DFT results

LiTa$_4$Os$_5$ (space group No. 12) by DFT-r2SCAN → D$_{calc}$ 18.23 g/cm^3, decomposition energy (negative if stable) 17 meV atom⁻¹, cohesive energy 7.78 eV atom⁻¹, DOS at E$_F$ 0.16 per eV per atom
CsTb$_7$Ni$_4$Cu$_{12}$Si$_{14}$Sb$_2$ (space group No. 99) by DFT-r2SCAN → K$_0$ 91 GPa